Simulation summary

Task: estimate the RPBE ΔSCF on r²SCAN+rVV10 geometries result for a surface Cu atom (bonded to H and 9 Cu; 0.1 Å above the adsorbate-free surface's top heavy atom) beside intact adsorbed SiH(NMe2)3 on bare Cu(111) (coverage 1.14 per nm²) (remark: its lab check passed, but had no case like this).
Answer: copper 2p3/2 electron binding energy below the Fermi level after calibration against a single experimental peak 932.78 eV and Cu 2p3/2 core-level shift with respect to the substrate line -0.03 eV